First-principles data

LiNbO3-type zinc metatitanate, point defect Cr_Ti, 1 in 8 by DFT-HSE06 -> substitutional energy 4.37 eV
Si6CSn4Ge (space group P1, No. 1), point defect Sb_Sn (site 2 of 4), 1 in 12 by DFT-r2SCAN -> substitutional energy 0.50 eV
YScPt4Al2 (space group P-6m2) by SG4 -> mean density of states in a window of roughly ±0.4 eV centred on EF 0.498 states/eV per atom
VZr2Se6 (space group C2/m, No. 12) by DFT (LDA) (remark: doubtful: it includes the strain energy of another functional's geometry) -> formation energy -1.04 eV/atom
PuNiC2 (space group Amm2), (010) surface, 9.0 Å film by rVV10 -> net magnetization 1.33 μB/atom
CdAu2O4 (space group I4_1/a, No. 88) by DFT-PBEsol -> atomic volume 12.6 Å³/atom
Sn3Pd2PtY3 (space group P-62m, No. 189), (10-10) surface, 19.3 Å film by r2SCAN+SOC -> work function Φ 3.20 eV
AuPd3Fe2 (space group P4/mmm, No. 123) by EAM (force field) -> second-order elastic constant C44 74.41 GPa, ν (Hill average) 0.381, longitudinal wave speed cL in a polycrystal 4.321 km/s, S-wave velocity of the polycrystalline material 1.898 km/s, Debye temperature ΘD from the average sound velocity 263.9 K
RuIr3Co (space group C2/m), (100) surface, 9.7 Å film by DFT-PBEsol -> surface energy γ 3.17 J m-2
vacancy-ordered double perovskite rubidium hexabromostannate(IV) by DFT-HSE06 -> formation energy -1.37 eV/atom
Sc7Y3, (100) slab, about 8 Å thick ({110} on the underlying cubic axes), with Hf for the outermost Sc by DFT-PBEsol -> work function Φ 3.17 eV
Zr2HfCo6Si6 (space group Fmmm, No. 69) by r2SCAN+rVV10 -> mean density of states in a window of roughly ±0.4 eV centred on EF 0.481 states/eV per atom
MoScB2 (space group Amm2, No. 38), point defect V_B (q = 0) (8-fold site), 28-atom cell by DFT-HSE06 -> mean density of states in a window of roughly ±0.4 eV centred on EF 0.341 states/eV per atom
SrTa4O11 (space group P6322), Cu substituting for Ta (site 1 of 2), 1 in 8 by DFT-HSE06 -> a-axis length 6.216 Å, c 12.16 Å, ⟨d⟩ from the doped site to its 6 NNs 1.875 Å, volumetric strain based on volume per atom -2.578 %
GeS2 (space group Fdd2), Fe substituting for Ge (site 1 of 2), 1 in 12 by DFT (LDA) -> total spin magnetic moment of the cell 4 Bohr magnetons, largest on-site spin moment 3.181 Bohr magnetons
VMo3Te8 (space group Pmm2, No. 25), point defect Vac_Te (q = 0) (site 3 of 4), 24-atom cell, from the pure elements by MACE-MPA-0 (machine-learned potential) (remark: doubtful: it includes the strain energy of another functional's geometry) -> formation enthalpy 1.65 eV
Sn4Ge4SeS3Te4 (space group Cm, No. 8) by r2SCAN+rVV10 -> formation energy -0.24 eV/atom
Li2HOCl (space group P4mm) by rVV10 -> bulk modulus 30 GPa
Ti3Zr3Ge2Si (space group P-62m, No. 189) by PET-OMat-S (machine-learned potential) -> Hill shear modulus 68.49 GPa, Young's modulus (Voigt–Reuss–Hill average) 173.9 GPa, second-order elastic constant C11 209.6 GPa, second-order elastic constant C12 85.12 GPa, second-order elastic constant C13 91.55 GPa, second-order elastic constant C33 177.6 GPa
ZnAuTi4C2 (space group P-6m2, No. 187) by PET-OMAD-S (machine-learned potential) -> lowest Γ-point phonon frequency excluding acoustic modes (imaginary reported as negative) 61.54 cm-1
GaIn3Te4 (space group R-3m, No. 166) by DFT-PBEsol -> atomic volume 28.0 Å³/atom
LaAuS2 (space group C2/m) by HSE03 -> calculated direct gap Eg,dir 2.354 eV
LaAcS4 (space group Cm, No. 8), (010) surface, 12.9 Å film by vdW-DF-cx -> electron affinity χ 2.88 eV
ZrGeSSe3 (space group Cmc2_1, No. 36), 2D sheet, 1 layer by SG4 (remark: doubtful: it includes the strain energy of another functional's geometry) -> formation energy -0.83 eV/atom
AgNiLaSi2 (space group P4/nmm, No. 129), (100) surface, 8.3 Å film by r2SCAN+rVV10 -> mean density of states in a window of roughly ±0.2 eV centred on EF 0.578 states/eV per atom
NbAl2KO6 (space group C2/c, No. 15), point defect V_O (q = 0) (site 2 of 3), 40-atom cell, from the pure elements by DFT-PBEsol -> formation enthalpy 6.30 eV
MgBeGe2P3Sb (space group P1) by r2SCAN+rVV10 -> hole effective mass (harmonic mean over directions) 0.267 m0
Ni4PtIr3Si8 (space group Pm, No. 6), point defect V_Si (q = 0) (site 6 of 8), 32-atom cell, from the pure elements by PET-OMat-S (machine-learned potential) -> formation enthalpy 1.96 eV
half-Heusler lithium zinc arsenide (space group F-43m, No. 216) by r2SCAN+D3(BJ) -> atomic volume 16.7 Å³/atom
Ga3PdSr2 (space group P-6m2, No. 187), (11-20) surface, 8.7 Å film by DFT-HSE06 -> calculated bandgap 0.00 eV
La4Zn2In (space group R-3m), (10-11) surface, 8.9 Å film by DFT-HSE06 -> mean density of states in a window of roughly ±0.2 eV centred on EF 0.613 states/eV per atom
AlPSe3 (space group R3), sheet, 2 layers by DFT (LDA) -> calculated bandgap 0.33 eV